With TASK, we obtain for a Si vacancy near the interface of nitrided SiO2 on 4H-SiC(11-20) (2.2 Å into the 4H-SiC from interface 1) (remark: one site in one model; a metastable level in HSE06; the defect moves or rebonds away from this site; includes a wider rearrangement of the stack; a broken-symmetry spin state; the same calculation in HSE06 missed its lab check) a transition level above valence band of 4H-SiC (0/-1) of 1.65 eV.